DFT results

- triclinic Cd4AuAl(BF4)4F12 [P-1, no. 2]: DFT-HSE06 calculated minimum vertical gap between the valence and conduction bands 3.64 eV, calculated E_gap with SO coupling 3.69 eV